Calculations on an In atom (bonded to 6 O at 2.09 to 2.24 Å) in amorphous InGaZnO_x (In/Ga/Zn molar ratio 4/1/1) (undefected host, quenched structure no. 6) with LAK on r2SCAN geometries (remark: such values missed their lab check, which had only other elements; a learned potential made the glass) yield a ¹¹⁵In nuclear quadrupole coupling constant (C_Q) of 76 MHz. With HSE06//r2SCAN+rVV10, we obtain for m-ZrO2(001) with 7.5 bridging OH nm⁻², after Cl substitution of 5.6 OH nm⁻² (1.07 nm² surface cell) a VBM of the upper half of the slab vs. vacuum of -8.09 eV and a CBM of the slab's upper half vs. vacuum of -3.40 eV. Calculations on an ordered monolayer of the phosphonic acid C6H2F5O3P (R-PO(OH)2 → RPO3H* + H*, R = pentafluorophenyl, H* on a surface anion) on bare m-HfO2(-111) surface (3.44 molecules per square nanometre, with 3 in the computational cell) with r2SCAN+rVV10 on rev-vdW-DF2 geometries (remark: not checked against measurements) yield an energy change per molecule on reaction of the gas with the uncoated surface (negative if energy is released) of -3.87 eV. Calculations on a lone As ad-atom directly on GaAs(110), with no layer in between with r2SCAN+rVV10 (remark: not checked against measurements) yield an energy change on adsorbing an isolated atom on the surface (negative if bound) of -1.979 eV. With HSE06 on r2SCAN geometries, we obtain for a Ga atom (bonded to 5 O; 3.80 Å from the defect) at interstitial H (charge +1; as a hydroxyl; nearest metals Ga at 2.5 Å, In at 2.9 Å, In at 2.9 Å, Ga at 3.0 Å and Ga at 3.2 Å) in amorphous In-Ga-O with In:Ga = 1:2 (remark: such values missed their lab check; a learned potential made the glass; the structure isn't a minimum in HSE06) a ⁷¹Ga quadrupolar coupling constant C_Q of 12.0 MHz. With r2SCAN, we obtain for polar o-HfO2 co-doped on the cation sublattice with Sr (6.25%) and Nb (12.5%) (at zero stress, single quasirandom Hf26Nb4Sr2O64 supercell without domain walls, tensor axes: 1 long axis, 3 along P (P = 0 in fluorite)) (remark: not checked against measurements) a C44 of 82 GPa, a C55 of 69 GPa and a C66 of 109 GPa. With HSE06 + one-dimensional multiphonon theory, we obtain for a complex of a H interstitial and Mg on the Hf site in HfZrO4 (Pc) (total magnetic moment 1 μB for q = 0 and 0 μB for q = -1, metastable configuration at q = 0) (remark: one charge is never the lowest (negative U); the host also self-traps holes; from an extrapolated curve; near or past the s-wave limit, so it only shows fast capture; such values missed their lab check badly, and real capture can be far faster) a direct MPE hole capture cross section at room temperature (initial charge -1) of 2.8e-14 cm², a direct MPE hole capture cross section at 150 K (initial charge -1) of 1.7e-14 cm², a direct MPE hole capture cross section at 450 K (initial charge -1) of 3.4e-14 cm², a nonradiative hole capture coefficient at room temperature, direct multiphonon emission, for a centre initially in charge state -1 of 2e-07 cm³/s and an Ea of the hole-capture cross-section σp(T) around 300 K (initial charge state q = -1) of 0.02 eV. With transition-state theory on r2SCAN+rVV10, we obtain for the etch step (*Ge)3Ge(CH3) + HCl(g) → (*Ge)2GeCl(CH3) + *GeH (HCl breaking the Ge-Ge back bond) on (111) surface of germanium with one H atop every top-layer Ge atom (1.25 nm² surface cell) (remark: this method missed its lab check on barriers; a lower path may exist) a log10(rate/s⁻¹) per free site, from the gas at 1 Torr and 25 °C of -23.8, a log10(rate/s⁻¹) per free site, from the gas at 1 Torr and 250 °C of -12.4, a log10(rate/s⁻¹) per free site, from the gas at 1 Torr and 600 °C of -6.2 and a log10 of the first-order rate constant in s⁻¹ for reaction of the adsorbed reactant at 25 °C of -17.1. With harmonic transition-state theory on r2SCAN+rVV10//rev-vdW-DF2, we obtain for the reaction Rh(C2H4)2(acac)* → Rh(C2H4)2* + acac* on Rh(211) precovered with 11.2 H per nm² (1.78 nm² cell, acac: acetylacetonate) (remark: the same calculation in rev-vdW-DF2 missed its lab check on clean surfaces' barriers; the slab's lower magnetic state isn't used; may be too fast, as any rise to the separated fragments isn't counted) a decadic logarithm of the forward rate coefficient in s⁻¹ at 200 °C of 8.3, a decadic logarithm of the forward rate coefficient in s⁻¹ at 300 °C of 9.4, a decadic logarithm of the forward rate coefficient in s⁻¹ at 400 °C of 10.1 and a log10(sr) at 300 °C, with sr the reactive sticking coefficient without blocking by the layer of 0.0. Calculations on a free-standing 1.86 nm thick (101) film of Ru2Al3 (I4/mmm) (31 atomic layers, both faces Al-terminated and cut 0.58 Å above the next Al layer, 300 K, current along [1-1-1]) with RPBE on rescaled r2SCAN geometries (remark: not checked against measurements) yield a width-normalised Sharvin conductance GSh/W of 6.36 G₀/nm, an area-normalized ballistic conductance of 0.261 ×10¹⁵ S/m², a ballistic conductance per area normalized to the bulk value of 0.811 and a conductivity normalised by its bulk value at the same constant τ of 0.544. With CCSD(T) with measured sublimation enthalpies, we obtain for the reaction WO2Cl2(g) + 1/2 CH3OH(g) → W(s) + 1/2 CO(g) + O2(g) + 2 HCl(g) a ΔHr at 298 K of 5.93 eV. With r2SCAN, we obtain for Sb_Ti-doped TiO2 anatase (I41/amd) at 1.56% Ti-site occupancy (4.6×10^20 cm^-3) (neutral dopants arranged periodically, fixed undoped r2SCAN cell, without spin-orbit interaction) (remark: the same calculation in HSE06 missed its lab check) a calculated ΔEg on doping (host-like band edges) of 0.055 eV.